Computed values

* TiMoS2Te2 in P-6m2, #187: DFT (LDA) D(E) averaged from about 0.2 eV below to about 0.2 eV above E_F 0.730 states/eV per atom
* W3Pd2 intermetallic in I4/mmm, #139, biaxially strained by +1% in the (110) plane: DFT-r2SCAN D(E) averaged from about 0.2 eV below to about 0.2 eV above E_F 0.702 states/eV per atom, strain energy 1.258 meV atom⁻¹, avg. in-plane stress (+ = tension) 1.237 GPa